Within CHGNet 0.3.0 (machine-learned potential), barium orthoplumbate (Ba2PbO4) (space group I4/mmm) (constrained to the Ba2SnO4 lattice) is found to have a bulk modulus of 130 GPa. Within DFT-PBE, scandium lanthanum aluminum oxide (Sc2LaAlO6) (space group R3) is found to have a lattice constant a of 5.425 Å, a lattice constant c of 14.45 Å, a density of 4.758 g/cm³ and a mean distance to the nearest neighbour of 2.032 Å. yttrium scandium nitride (YSc5N6) (space group P-3m1) was studied in DFT-r2SCAN, where its volume equals 12.0 Å³ per atom. ordered BaZr0.5Ti0.5O3 (space group P4/mmm) was studied in DFT-PBEsol, where its volume equals 13.7 Å³ per atom. potassium tantalum niobium oxide (K3TaNb2O9) (space group P4mm) ([110]–[001] shear strain: +3%) was studied in DFT-PBEsol (remark: doubtful: the cells may differ in a second way, such as a distortion that only some of them made, so their differences needn't come from the stated change), where its mean distance to the nearest neighbour equals 2.087 Å, its shortest distance from O to its first shell of neighbours equals 1.896 Å and its longest distance from O to its first shell of neighbours equals 2.135 Å. Within PET-OMat-S (machine-learned potential), In5Sb4Bi (space group Cm) (remark: without LO-TO splitting) is found to have a top optical phonon of 165 cm⁻¹. thallium gallium phosphide (TlGaP2) (space group R3m) was studied in MACE-MPA-0 (machine-learned potential), where its volume equals 24.2 Å³ per atom. W6Ag (space group Fmmm) was studied in DFT-PBE, where its density of states within about 0.2 eV of the Fermi level equals 0.531 states/eV per atom. Within DFT-PBE, SrLi4CTe (space group R3m) (at 3 GPa) is found to have a volume of 16.7 Å³ per atom. lead zirconium tin oxide (Pb2ZrSnO6) (space group Amm2) (biaxial ε∥ = -3%, (100) plane) was studied in DFT-r2SCAN, where its volume equals 13.7 Å³ per atom. Within PET-OMat-S (machine-learned potential), intermetallic BaMg2Bi2 (space group P-3m1) (uniaxial strain ∥ [0001]: +1.2%) is found to have an energy relative to the unstrained cell of 0.677 meV/atom and a uniaxial stress, positive in tension of 0.525 GPa. zirconium molybdenum ruthenium nitride (ZrMoRu2N2) (space group P4mm) (at 8 GPa) was studied in DFT-PBEsol, where its density of states within about 0.2 eV of the Fermi level equals 0.757 states/eV per atom. Within PBE0@PBE, rubidium silver oxide (RbAgO) (space group P4/nmm) (constrained to the RbKO lattice) is found to have a calculated band gap of 2.20 eV. Al3B3N5As (space group P3m1) was studied in DFT (LDA) (remark: doubtful: it includes the strain energy of another functional's geometry), where its energy of formation equals -0.68 eV per atom. ordered AlAs0.5Sb0.5 (space group R3m) was studied in DFT (LDA), where its volume equals 25.3 Å³ per atom. CsCl-type cesium iodide was studied in optB88-vdW, where its hole mass (harmonic mean over directions) equals 0.838 m_e.